DFT results

Formula, Space group, Case, Functional, Remark, Defect formation energy [eV]
Ba4Rh2AuZn, P-6m2, "neutral Zn-on-Au antisite, 32-atom cell, from the pure elements", HSE06, doubtful: it includes the strain energy of another functional's geometry, -0.14
Sr₂PdPt₃Sb₄, "P-4m2, #115", "Sb_Sr⁰, 30-atom cell, chemical potentials of the pure elements", HSE06, doubtful: it includes the strain energy of another functional's geometry, 2.81
ScHf₆N₈, "Fm-3m, #225", "Bᵢ⁰, 60-atom cell, chemical potentials of the pure elements", rVV10, doubtful: it includes the strain energy of another functional's geometry, 1.13
Ta₂Mo₂C₃, "P-1, #2", "Ta_Mo⁰, 28-atom cell, chemical potentials of the pure elements", r2SCAN, -, -1.04
Sr₂PdCu₃Sn₄, "P-4m2, #115", "Pd_Sn⁰ (site 2 of 3), 30-atom cell, chemical potentials of the pure elements", HSE06, doubtful: it includes the strain energy of another functional's geometry, -0.31
Zr4FeGa, P4/mcc, "neutral Ga interstitial, 24-atom cell, from the pure elements", r2SCAN+rVV10, -, 0.01
Ba₃Ti₂PbO₉, "Amm2, #38", "Oᵢ⁰, 30-atom cell, chemical potentials of the pure elements", r2SCAN+rVV10, -, 2.94
NbPdGe, "P-62m, #189", "Ge_Pd⁰, 27-atom cell, chemical potentials of the pure elements", SevenNet-l3i5 (machine-learned potential), -, 1.21